DFT results

Cd2YPO6 in R-3, rhombohedral by GGA-PBEsol -> electron effective mass 0.33 m₀
ordered Sn0.1Si0.4Ge0.5 in Imm2, orthorhombic by GFN1-xTB (tight binding) (remark: doubtful: the gap is so narrow that the bands may be inverted) -> electron effective mass 0.32 m₀
HgLi2SiS3Se in Cm, monoclinic by GGA-PBEsol -> electron effective mass 0.22 m₀
CaSbAsO6 in P312, trigonal by HSE -> electron effective mass 0.42 m₀
InCd2KTe3Se in Cm, monoclinic by r²SCAN -> electron effective mass 0.14 m₀
TiSiO4 in Cmmm, orthorhombic by r²SCAN -> electron effective mass 0.92 m₀
AlGa2SbAs2 in Cm, monoclinic by r²SCAN -> electron effective mass 0.07 m₀
Cd3PbTeSSe2 in Cm, monoclinic by HLE17 -> electron effective mass 0.40 m₀